First-principles data

formula	symmetry	system	functional	remark	highest phonon wavenumber at q = 0 (without LO–TO splitting) [cm⁻¹]
SnTlSe3	P-31m	-	r2SCAN+D3(BJ)	without LO-TO splitting	237
PtRu3Y2	R-3m	-	DFT (PBEsol)	without LO-TO splitting	258
Rb2SrCdAs2	P-4m2	-	DFT (LDA)	without LO-TO splitting	205
Zr3B4	Immm	at the lattice parameters of Nb3B4	DFT (r2SCAN)	without LO-TO splitting	848